Calculated properties

crystal; symmetry; case; theory; result
orthorhombic Ga₃AlAs₂Bi₂; Pmm2; -; optB88-vdW; average volume per atom 28.3 Å³/atom
tetragonal intermetallic HgZrPd; P4/nmm; -; PBEsol+DMFT; "maximum PM-phase persistent d-shell moment 0.015 μB; largest instantaneous d-shell magnetic moment 0.726 μB; effective mass enhancement 1.004"
MgCdSTe; R3m; +1% biaxial strain in the (0001) plane; r2SCAN meta-GGA; "strain energy 1.347 meV per atom; half-trace of the in-plane stress tensor (compression negative) 0.837 GPa"
cubic PdAlSb (palladium aluminum antimonide); F4̄3m; -; DFT-LDA; softest optical mode frequency at q = 0 (negative if unstable) 169.3 cm⁻¹